GaI insertion step at the H$_{3}$Sn–SnH$_{3}$ bond
functional: MP2 (Psi4)
insertion barrier ΔE‡: 90.55 kJ mol⁻¹
energy of reaction: -42.57 kJ mol⁻¹
E$_{T}$ − E$_{S}$ of the attacking species: 305.83 kJ mol⁻¹

a Σ13(510) grain boundary in Mo with its roomy atom taken out and its tight atom taken out
functional: DFT-r2SCAN
mean segregation energy ΔE$_{seg}$ per point defect: -3.00 eV
grain boundary energy: 2.00 J/m2
excess volume per unit grain boundary area: 0.226 Å
specific grain boundary resistance: 0.5838 fΩ m²

oxygen on a monolayer of Mo on Cu on Pt(111) at -2.5% strain
functional: PET-MAD (a learned potential)
adsorption energy of atomic oxygen at 1/4 monolayer coverage: -5.37 eV
O adsorption energy (θ = 1/4 → 1/2 ML): -5.10 eV
ΔE$_{ads}$(O, 1/2 → 1 ML): -4.61 eV
out-of-plane O vibration frequency at 1/4 monolayer: 512 cm-1

amorphous Ti$_{0.50}$(Si,Ge)0.50 contact to Si$_{0.5}$Ge$_{0.5}$ with Ge replaced by S in the film (site 8 of wide sample 3, neighbors: 4 Ti, 2 Ge)
functional: r²SCAN (VASP, relaxed)
E$_{seg}$ (bulk → site): -3.47 eV
shift in the Schottky barrier for electrons: 0.00863 eV
volume change on adding the dopant: 1.95 Å3

Σ19(116) Cu GB with V_Cu at the large-volume site
functional: LDA (VASP, on a learned potential's structure, mesh ang: 32)
mean segregation energy ΔE$_{seg}$ per point defect: -0.145 eV
grain boundary energy: 1.38 J/m2

Σ3 (112) twin boundary in molybdenum with sulfur replacing the host atoms at one spacious site and one crowded site per 5 boundary unit cells
functional: PET-MAD (a learned potential)
mean segregation energy ΔE$_{seg}$ per point defect: -0.712 eV
grain boundary energy: 0.219 J/m2
excess volume per unit grain boundary area: 0.511 Å

(11$\bar{2}$1) GB in Ru with C inserted in interstice 1
functional: PET-MAD (a learned potential, grain ang: 18, relaxed ang: 13)
mean segregation energy ΔE$_{seg}$ per point defect: -0.26 eV
excess volume per unit grain boundary area: 0.308 Å

oxygen on Pd(111)
functional: BEEF-vdW (VASP, free layers: 2, k points: 12, layers: 4)
adsorption energy of atomic oxygen at 1/4 monolayer coverage: -1.21 eV
ΔΦ at 1/4 ML: 0.60 eV

C hop via O–Si⁴⁺–O in a-SiO$_{2}$ (model B, site 140, θ(Si–O–Si) = 164°, 145°)
functional: PET-MAD (a learned potential)
reaction energy of the hop: 0.102 eV
diffusion barrier: 2.25 eV

oxygen atom moving along the Si⁰–Si⁺–O linkage at the interface between (111) silicon and SiO$_{2}$ (entry 21 of model E, Si–Si distance 2.38 Å, Si–O–Si angle 127°) subjected to -1.5% strain
functional: PET-MAD (a learned potential)
formation energy with the atom's chemical potential taken in crystalline Si: -0.91 eV
diffusion barrier: 5.27 eV

Ga for Si in plane 2 (site 1, with 4 Si as neighbours) at a contact of amorphous Ti0.50Si0.50 on Si, sample 23
functional: a tunnelling model on r²SCAN (VASP, relaxed)
log₁₀ of contact resistivity ρ$_{c}$ in Ω-cm²: -9.14

substitutional Ga on Ge site 4 (3 Ti, 2 Ge and 2 Si neighbors) in the amorphous Ti$_{0.33}$(Si,Ge)0.67 contact film on Si$_{0.5}$Ge$_{0.5}$ (sample 3)
functional: r²SCAN (VASP, relaxed)
E$_{seg}$ (bulk → site): -0.675 eV
shift in the Schottky barrier for electrons: 0.0943 eV
volume change on adding the dopant: 3.04 Å3

a Σ5(210) grain boundary in Rh with P in hole 1 and its roomy atom taken out
functional: PET-MAD (a learned potential)
mean segregation energy ΔE$_{seg}$ per point defect: -1.53 eV
excess volume per unit grain boundary area: 1.62 Å

B for Si in plane 3 (site 2, with 2 Ge and 2 Si as neighbours) at a contact of amorphous Ti0.33(Si,Ge)0.67 on Si0.5Ge0.5, sample 1
functional: HSE06 + SOC
E$_{seg}$ (bulk → site): -0.0353 eV
shift in the Schottky barrier for electrons: 0.695 eV

Σ7(123) iridium grain boundary with sulfur segregated to both interstitial site 1 and interstitial site 2
functional: r²SCAN (VASP, on a learned potential's structure, coarse mesh)
mean segregation energy ΔE$_{seg}$ per point defect: -1.68 eV

atomic oxygen on the Pd monolayer supported on Rh/Ru(0001)
functional: the mean of r²SCAN and BEEF-vdW
adsorption energy of atomic oxygen at 1/4 monolayer coverage: -0.815 eV
ΔΦ at 1/4 ML: 0.79 eV
energy of surface–subsurface layer interchange in the presence of chemisorbed O: -0.087 eV/atom

Σ9(114) W with S_i at GB site 1
functional: r²SCAN (VASP, on a learned potential's structure, coarse mesh)
mean segregation energy ΔE$_{seg}$ per point defect: -2.92 eV

B for Si in plane 3 (site 1, with 4 Si as neighbours) at a contact of amorphous Ti0.50Si0.50 on Si, sample 26
functional: DFT-r2SCAN
volume change on adding the dopant: -11.6 Å3
remaining energy difference once the dopant is removed: 0.0014 eV
absolute residual ΔV after dopant removal: 0.36 Å3

arsenic dopant replacing silicon at site 1 of plane 1, next to 1 Ti, 1 Ge and 3 Si atoms, at the interface between Si$_{0.5}$Ge$_{0.5}$ and amorphous Ti$_{0.50}$(Si,Ge)0.50 (sample 1)
functional: PET-MAD (a learned potential, unrelaxed)
E$_{seg}$ (bulk → site): -0.145 eV

O/Nb/W/Nb(110) at +6% strain
functional: PET-MAD (a learned potential)
adsorption energy of atomic oxygen at 1/4 monolayer coverage: -5.78 eV
O adsorption energy (θ = 1/4 → 1/2 ML): -5.65 eV
ΔE$_{ads}$(O, 1/2 → 1 ML): -5.03 eV
out-of-plane O vibration frequency at 1/4 monolayer: 459 cm-1

Σ3(111) Mo grain boundary co-doped with C at interstitial position 1 and with O at both interstitial position 3 and the small-volume Mo site
functional: PET-MAD (a learned potential)
mean segregation energy ΔE$_{seg}$ per point defect: -1.43 eV
excess volume per unit grain boundary area: 1.34 Å

Si diffusion step via Si(2+)–O–Si(3+) (across 18, with Si–O–Si angle 144°) in Si(001)–SiO$_{2}$ interface model A strained by +0.7%
functional: PET-MAD (a learned potential)
reaction energy of the hop: 0.236 eV
diffusion barrier: 0.66 eV

C-doped Mo Σ19(116) grain boundary (dopants in interstitial positions 1 and 2)
functional: LDA (CP2K, on a learned potential's structure)
specific grain boundary resistance: 1.114 fΩ m²

elimination of CF$_{2}$ from H$_{2}$FSi-CF$_{3}$
functional: ωB97M-V (Psi4, basis: jun-cc-pV(Q+d)Z)
E$_{a}$: 1.193 eV
net energy change on reaction: 0.504 eV

substitutional boron impurity at the amorphous-Co$_{0.50}$Si$_{0.50}$-on-Si contact (sample 1, atomic plane 1, Si site 2, first shell of 3 Co and 4 Si)
functional: PET-MAD (a learned potential, unrelaxed)
E$_{seg}$ (bulk → site): 0.0824 eV

In-for-Ge substitution at site 4 in plane 3 of the a-Ti$_{0.33}$(Si,Ge)0.67-on-Si$_{0.5}$Ge$_{0.5}$ contact (coordination 1 Ti + 1 Ge + 3 Si, sample 4)
functional: PET-MAD (a learned potential, unrelaxed)
E$_{seg}$ (bulk → site): -0.198 eV

oxygen on a monolayer of Ru on Pt(111), after 300 L of O2 at 600 K
functional: PET-MAD (a learned potential)
adsorption energy of the last-adsorbed oxygen atoms: -2.50 eV
average E$_{ads}$ of O: -3.41 eV

(10$\bar{1}$2) grain boundary in Ru with a vacancy at the tight site
functional: r²SCAN (our DFT code, on a learned potential's structure)
specific grain boundary resistance: 0.4682 fΩ m²

Al-for-Ge substitution at site 4 in plane 2 of the a-Ti$_{0.33}$(Si,Ge)0.67-on-Si$_{0.5}$Ge$_{0.5}$ contact (coordination 1 Ti + 3 Ge + 1 Si, sample 4)
functional: HSE06 + SOC
E$_{seg}$ (bulk → site): -1.11 eV
shift in the Schottky barrier for electrons: 0.336 eV

a (20-21) grain boundary in Ru with Cl in hole 1 and C in hole 3
functional: PET-MAD (a learned potential)
mean segregation energy ΔE$_{seg}$ per point defect: -0.555 eV
excess volume per unit grain boundary area: 0.925 Å

oxygen on a monolayer of Pt on Ag on Au(111)
functional: r²SCAN (our DFT code)
adsorption energy of atomic oxygen at 1/4 monolayer coverage: -1.78 eV
O adsorption energy (θ = 1/4 → 1/2 ML): -0.948 eV
ΔE$_{ads}$(O, 1/2 → 1 ML): 0.638 eV
out-of-plane O vibration frequency at 1/4 monolayer: 409 cm-1

Σ5(310) grain boundary in tungsten with silicon segregated to interstitial site 1
functional: r²SCAN (our DFT code, on a learned potential's structure)
specific grain boundary resistance: 1.559 fΩ m²